SevenNet-l3i5 (machine-learned potential) gives Mn3Ga (Pm) (-0.75% biaxial strain in the (001) plane) (remark: doubtful) an energy relative to the unstrained cell of 1.139 meV/atom and a mean in-plane stress, positive in tension of -2.068 GPa.